Computed values

Q: What does PBEsol+SOC + Landauer transport give for the Σ7 (21-30) twin boundary in WC-type TaN (remark: the same calculation in r2SCAN missed its lab check on pure metals' clean boundaries; may include another fault beside the boundary; a lower structure may exist; sensitive to the cell, as the crystal has few channels; may not be converged)?
A: The specific resistance is 178 fΩ m², the ⟨R⟩, average electron reflection probability is 75.5 % and the ballistic Landauer conductance per unit area is 0.004239 ×10¹⁵ S/m².